At the r2SCAN meta-GGA level, La$_2$TlTe [Cmcm, no. 63] (remark: without LO-TO splitting) shows an ω$_{max}$(Γ) of 142 cm-1.
According to PET-MAD-S 1.6 (machine-learned potential), ordered Mg$_{0.25}$Cd$_{0.5}$Hg$_{0.25}$Se [I$\bar{4}$2m, no. 121] (+2.4% (001) biaxial strain) (remark: without LO-TO splitting) has an ω$_{max}$(Γ) of 270 cm-1.
At the PET-MAD-S 1.6+D3(BJ) (machine-learned potential) level, ordered BaSe$_{0.75}$Te$_{0.25}$ [I4/mmm, no. 139] (remark: without LO-TO splitting) shows an ω$_{max}$(Γ) of 137 cm-1.
At the r2SCAN+D4 level, Sr$_2$OI$_2$ [Ibam, no. 72] (+2% (100) biaxial strain) (remark: without LO-TO splitting) shows an ω$_{max}$(Γ) of 442 cm-1.
According to SevenNet-l3i5 (machine-learned potential), Sc$_3$MgO [Pm$\bar{3}$m, no. 221] (remark: without LO-TO splitting) has an ω$_{max}$(Γ) of 303 cm-1.
According to r2SCAN meta-GGA, In$_7$As$_3$Sb$_4$ [R3m, no. 160] (remark: without LO-TO splitting) has an ω$_{max}$(Γ) of 212 cm-1.
According to DFT-LDA, Sr$_2$CuO$_2$I [R$\bar{3}$m, no. 166] (remark: without LO-TO splitting) has an ω$_{max}$(Γ) of 674 cm-1.
According to DFT (PBEsol), Zr2Cu3Si [R-3m] (remark: without LO-TO splitting) has an ω$_{max}$(Γ) of 324 cm-1.